Rb2NaRhBr6 in P-3m1 was studied in PBEsol+DMFT, where its largest paramagnetic-state d-shell local moment at long times equals 0.033 μ_B and its maximum equal-time d-shell moment equals 1.119 μ_B.

Within PBEsol+DMFT, iron monoaluminide (FeAl) in Imma is found to have a largest paramagnetic-state d-shell local moment at long times of 1.189 μ_B, a maximum equal-time d-shell moment of 2.006 μ_B and a quasiparticle mass enhancement of 3.194.

Within PBEsol+DMFT, B2 TiCo in Pm-3m is found to have a largest paramagnetic-state d-shell local moment at long times of 0.486 μ_B, a maximum equal-time d-shell moment of 1.625 μ_B and a quasiparticle mass enhancement of 1.704.

L12 Pt$_{3}$Fe in Pm-3m was studied in PBEsol+DMFT (remark: not the ground state), where its largest paramagnetic-state d-shell local moment at long times equals 2.924 μ_B and its maximum equal-time d-shell moment equals 3.060 μ_B.

Within PBEsol+DMFT, CsCl-type ruthenium monoaluminide is found to have a largest paramagnetic-state d-shell local moment at long times of 0.144 μ_B, a maximum equal-time d-shell moment of 1.410 μ_B and a quasiparticle mass enhancement of 1.204.

Within PBEsol+DMFT, Ti2Al in P-62m is found to have a largest paramagnetic-state d-shell local moment at long times of 0.148 μ_B, a maximum equal-time d-shell moment of 1.676 μ_B and a quasiparticle mass enhancement of 1.203.

hexagonal molybdenum(IV) telluride was studied in PBEsol+DMFT, where its largest paramagnetic-state d-shell local moment at long times equals 0.000 μ_B and its maximum equal-time d-shell moment equals 1.784 μ_B.

Ni5Si in Cmmm was studied in PBEsol+DMFT, where its largest paramagnetic-state d-shell local moment at long times equals 0.150 μ_B, its maximum equal-time d-shell moment equals 1.017 μ_B and its quasiparticle mass enhancement equals 1.669.